[PBEsol] Mg4 Mn3 S6 Se1 [R3m]: ΔE_f = -0.94 eV/atom
[MS-B86bl] Ta5Sb [P-62m]: ΔE_f = 0.17 eV/atom
[r2SCAN] Cs1 K1 Pd1 Si2 [P-6m2]: ΔE_f = -0.05 eV/atom
[PBEsol] Ag4 C1 S1 Sr1 [P-6m2]: ΔE_f = 0.50 eV/atom